- gas-phase reaction MoO2Br2 + Si(OH)3(Si(OH)3) → MoO2(Si(OH)3)Br + SiBr(OH)3, second reactant: a molecular model of an oxygen vacancy, which is an Si-Si bond; surface modeled: silica: PBE0-D3(BJ)//ωB97X-D3(BJ) (remark: not checked against measurements; a species has a lower, rearranged form) enthalpy change of the reaction at 298 K 11.8 kJ/mol
- the gas-phase ligand exchange MoH(O)2F + SiH4 → MoH2(O)2 + SiH3F: r²SCAN-D4//ωB97X-D3(BJ) (remark: not checked against measurements) enthalpy change of the reaction at 298 K 38.2 kJ/mol
- gas-phase ligand-exchange reaction ReF$_{6}$ + AlH(CH$_{3}$)$_{2}$ → ReHF$_{5}$ + Al(CH$_{3}$)$_{2}$F: PBE0-D3(BJ)//ωB97X-D3(BJ) (remark: not checked against measurements; strong spin-orbit coupling is left out) enthalpy change of the reaction at 298 K -106.3 kJ/mol
- gas-phase protolysis B(CH3)3 + CH3C(O)OH → B(CH3)2(OC(CH3)(O)) + CH4: ωB97M-V//ωB97X-D3(BJ) enthalpy change of the reaction at 298 K -110.7 kJ/mol, Δ$_{r}$G(100 °C, 1 bar) -101.5 kJ/mol, Δ$_{r}$G(200 °C, 1 bar) -99.3 kJ/mol, Δ$_{r}$G(300 °C, 1 bar) -97.1 kJ/mol, Δ$_{r}$G(400 °C, 1 bar) -94.9 kJ/mol
- gas-phase conversion of SiI$_{2}$(CH$_{3}$)$_{2}$ to SiI$_{3}$CH$_{3}$ via protonolysis by HI with release of CH$_{4}$: PBE0-D3(BJ)//ωB97X-D3(BJ) enthalpy change of the reaction at 298 K -71.0 kJ/mol
- gas-phase ligand exchange SiCl(CH3)3 + SiCl(CH3)3 → SiCl2(CH3)2 + Si(CH3)4: PW6B95-D3(BJ)//ωB97X-D3(BJ) (remark: not checked against measurements) enthalpy change of the reaction at 298 K 14.1 kJ/mol
- the gas-phase abstraction Ir(cod)Cp + CH3 → Ir(cyclo[CH2CH2CHCHCH2CHCHCH])Cp + CH4, cod: 1,5-cyclooctadiene: ωB97M-V//ωB97X-D3(BJ) (remark: this method missed its lab check on transition metals' reaction enthalpies) enthalpy change of the reaction at 298 K -54.3 kJ/mol, Δ$_{r}$G(100 °C, 1 bar) -55.4 kJ/mol, Δ$_{r}$G(200 °C, 1 bar) -55.6 kJ/mol, Δ$_{r}$G(300 °C, 1 bar) -55.8 kJ/mol, Δ$_{r}$G(400 °C, 1 bar) -56.0 kJ/mol
- gas-phase reaction WBr5 + H2O2 → W(OOH)Br4 + HBr: PW6B95-D3(BJ)//ωB97X-D3(BJ) (remark: the same calculation in ωB97M-V missed its lab check on transition metals' reaction enthalpies; strong spin-orbit coupling is left out) enthalpy change of the reaction at 298 K -15.8 kJ/mol
- the gas-phase protolysis MoOF4 + CH3CH(CH3)OH → MoO(CH3CH(CH3)O)F3 + HF: CCSD(T)//ωB97X-D3(BJ) (remark: the same calculation in ωB97M-V missed its lab check on transition metals' reaction enthalpies) enthalpy change of the reaction at 298 K -23.8 kJ/mol
- the gas-phase reaction Hf(MeCp)2(CH3)2 + Si(O)(OSiH3)2 → Hf(OSi(OSiH3)2(cyclo[C(CH3)CHCHCHCH]))(MeCp)(CH3)2, second reactant: a molecular model of a silanone, which is an Si=O; surface modeled: silica: PW6B95-D3(BJ)//ωB97X-D3(BJ) (remark: not checked against measurements) enthalpy change of the reaction at 298 K -212.1 kJ/mol
- abstraction ZrCl$_{4}$(g) + GeH$_{3}$(g) → ZrCl$_{3}$(g) + GeH$_{3}$Cl(g): CCSD(T)//ωB97X-D3(BJ) (remark: the same calculation in ωB97M-V missed its lab check on transition metals' reaction enthalpies) enthalpy change of the reaction at 298 K 69.3 kJ/mol
- gas-phase protonolysis WO$_{2}$Cl$_{2}$ + HN(CH$_{3}$)$_{2}$ → WO$_{2}$(N(CH$_{3}$)$_{2}$)Cl + HCl: CCSD(T)//ωB97X-D3(BJ) (remark: the same calculation in ωB97M-V missed its lab check on transition metals' reaction enthalpies) enthalpy change of the reaction at 298 K 1.0 kJ/mol
- gas-phase ligand-exchange reaction MoO$_{2}$Cl$_{2}$ + GeH$_{4}$ → MoH(O)$_{2}$Cl + GeH$_{3}$Cl: PW6B95-D3(BJ)//ωB97X-D3(BJ) (remark: not checked against measurements) enthalpy change of the reaction at 298 K 63.6 kJ/mol
- gas-phase abstraction Rh(EtCp)(cod) + CH3 → Rh(cyclo[C(CHCH3)CHCHCHCH])(cod) + CH4, cod: 1,5-cyclooctadiene: r²SCAN-D4//ωB97X-D3(BJ) (remark: the same calculation in ωB97M-V missed its lab check on transition metals' reaction enthalpies) enthalpy change of the reaction at 298 K -76.0 kJ/mol
- the gas-phase addition MoO2(acac)2 + Si2H6 → Mo(SiH3O)2(acac)2, acac: acetylacetonate: ωB97M-V//ωB97X-D3(BJ) (remark: not checked against measurements) enthalpy change of the reaction at 298 K -262.7 kJ/mol, Δ$_{r}$G(100 °C, 1 bar) -206.6 kJ/mol, Δ$_{r}$G(200 °C, 1 bar) -189.9 kJ/mol, Δ$_{r}$G(300 °C, 1 bar) -173.1 kJ/mol, Δ$_{r}$G(400 °C, 1 bar) -156.2 kJ/mol
- gas-phase protolysis Si(CH3)(N(CH3)2)(NH2)2 + NH3 → Si(N(CH3)2)(NH2)3 + CH4: r²SCAN-D4//ωB97X-D3(BJ) enthalpy change of the reaction at 298 K -71.7 kJ/mol
- gas-phase ligand-exchange reaction WOF$_{4}$ + SiH$_{2}$Cl$_{2}$ → WH(O)F$_{3}$ + SiHCl$_{2}$F: CCSD(T)//ωB97X-D3(BJ) (remark: not checked against measurements) enthalpy change of the reaction at 298 K -14.2 kJ/mol
- the gas-phase protolysis TiBr3Cl + HCl → TiBr2Cl2 + HBr: ωB97M-V//ωB97X-D3(BJ) (remark: this method missed its lab check on transition metals' reaction enthalpies) enthalpy change of the reaction at 298 K -1.2 kJ/mol, Δ$_{r}$G(100 °C, 1 bar) -3.8 kJ/mol, Δ$_{r}$G(200 °C, 1 bar) -4.7 kJ/mol, Δ$_{r}$G(300 °C, 1 bar) -5.7 kJ/mol, Δ$_{r}$G(400 °C, 1 bar) -6.7 kJ/mol
- gas-phase protolysis MnCp2 + HI → MnCpI + CpH: ωB97M-V//ωB97X-D3(BJ) (remark: this method missed its lab check on transition metals' reaction enthalpies; a ground state's spin is unsure) enthalpy change of the reaction at 298 K -63.2 kJ/mol, Δ$_{r}$G(100 °C, 1 bar) -68.9 kJ/mol, Δ$_{r}$G(200 °C, 1 bar) -70.7 kJ/mol, Δ$_{r}$G(300 °C, 1 bar) -72.4 kJ/mol, Δ$_{r}$G(400 °C, 1 bar) -74.0 kJ/mol
- the gas-phase protolysis Ta(CH3O)2I3 + CH3OH → Ta(CH3O)3I2 + HI: r²SCAN-D4//ωB97X-D3(BJ) (remark: the same calculation in ωB97M-V missed its lab check on transition metals' reaction enthalpies) enthalpy change of the reaction at 298 K -23.0 kJ/mol
- gas-phase insertion pathway from SiBr$_{4}$ + SiF$_{2}$ to SiBr$_{3}$SiBrF$_{2}$: ωB97M-V//ωB97X-D3(BJ) enthalpy change of the reaction at 298 K -123.3 kJ/mol, Δ$_{r}$G(100 °C, 1 bar) -65.2 kJ/mol, Δ$_{r}$G(200 °C, 1 bar) -48.6 kJ/mol, Δ$_{r}$G(300 °C, 1 bar) -32.1 kJ/mol, Δ$_{r}$G(400 °C, 1 bar) -15.7 kJ/mol
- gas-phase conversion of Zr(OH)F$_{3}$ to Zr(OH)$_{2}$F$_{2}$ via protonolysis by H$_{2}$O with release of HF: PW6B95-D3(BJ)//ωB97X-D3(BJ) (remark: the same calculation in ωB97M-V missed its lab check on transition metals' reaction enthalpies) enthalpy change of the reaction at 298 K 45.8 kJ/mol
- gas-phase conversion of InF$_{3}$ to InBrF$_{2}$ via protonolysis by HBr with release of HF: PW6B95-D3(BJ)//ωB97X-D3(BJ) enthalpy change of the reaction at 298 K -83.2 kJ/mol
- the gas-phase protolysis YCl3 + CH3OH → Y(CH3O)Cl2 + HCl: PW6B95-D3(BJ)//ωB97X-D3(BJ) (remark: the same calculation in ωB97M-V missed its lab check on transition metals' reaction enthalpies) enthalpy change of the reaction at 298 K 30.0 kJ/mol
- gas-phase conversion of SnClF$_{3}$ to SnF$_{4}$ via protonolysis by HF with release of HCl: r²SCAN-D4//ωB97X-D3(BJ) enthalpy change of the reaction at 298 K 34.1 kJ/mol
- vapor-phase oxidative addition (OA) step NiCl$_{2}$ + CH$_{3}$CH$_{2}$I → Ni(C$_{2}$H$_{5}$)Cl$_{2}$I: r²SCAN-D4//ωB97X-D3(BJ) (remark: the same calculation in ωB97M-V missed its lab check on transition metals' reaction enthalpies; spin-contaminated; a ground state's spin is unsure; a species has a lower, rearranged form) enthalpy change of the reaction at 298 K 34.3 kJ/mol
- abstraction InCl$_{3}$(g) + GeH$_{3}$(g) → InCl$_{2}$(g) + GeH$_{3}$Cl(g): PBE0-D3(BJ)//ωB97X-D3(BJ) enthalpy change of the reaction at 298 K -54.6 kJ/mol
- addition reaction WO$_{2}$Cl$_{2}$ + HF → WO(OH)Cl$_{2}$F in the gas phase: PBE0-D3(BJ)//ωB97X-D3(BJ) (remark: not checked against measurements) enthalpy change of the reaction at 298 K -63.1 kJ/mol
- gas-phase ligand-exchange reaction In(CH$_{3}$)Cl$_{2}$ + Al(CH$_{3}$)$_{3}$ → In(CH$_{3}$)$_{2}$Cl + Al(CH$_{3}$)$_{2}$Cl: ωB97M-V//ωB97X-D3(BJ) (remark: not checked against measurements) enthalpy change of the reaction at 298 K -44.1 kJ/mol, Δ$_{r}$G(100 °C, 1 bar) -46.5 kJ/mol, Δ$_{r}$G(200 °C, 1 bar) -47.2 kJ/mol, Δ$_{r}$G(300 °C, 1 bar) -48.0 kJ/mol, Δ$_{r}$G(400 °C, 1 bar) -48.7 kJ/mol
- gas-phase abstraction Rh(MeCp)(chd) + O → Rh(cyclo[CH2CHCHCHCHCH])(MeCp) + OH, chd: 1,3-cyclohexadiene: PW6B95-D3(BJ)//ωB97X-D3(BJ) (remark: the same calculation in ωB97M-V missed its lab check on transition metals' reaction enthalpies) enthalpy change of the reaction at 298 K -92.6 kJ/mol
- the gas-phase ligand exchange HfCl4 + BBr3 → HfBrCl3 + BBr2Cl: PBE0-D3(BJ)//ωB97X-D3(BJ) (remark: not checked against measurements) enthalpy change of the reaction at 298 K -9.8 kJ/mol
- gas-phase ligand-exchange reaction TaH$_{3}$Br$_{2}$ + BH$_{3}$ → TaH$_{4}$Br + BH$_{2}$Br: r²SCAN-D4//ωB97X-D3(BJ) (remark: not checked against measurements) enthalpy change of the reaction at 298 K 118.5 kJ/mol